At the LDA level, CsKH2I4 in I422 (at 2 GPa) (remark: without LO-TO splitting) shows a highest optical phonon frequency at Γ of 1034 cm-1. At the GGA-PBEsol level, Co2GaBiO6 in R3 (remark: not the ground state; without LO-TO splitting) shows a highest optical phonon frequency at Γ of 575 cm-1. At the PET-MAD-S 1.6 (machine-learned potential) level, AgInSn2 in P4/mmm (remark: without LO-TO splitting) shows a highest optical phonon frequency at Γ of 109 cm-1. According to HSE, Al2AsBi2In in P3m1 (same cell size and shape as InAl2AsSb2) (remark: without LO-TO splitting) has a highest optical phonon frequency at Γ of 330 cm-1.